Rb2Rh3Te6 (C2/m, no. 12) by rev-vdW-DF2 → net magnetic moment 0.00 μB/atom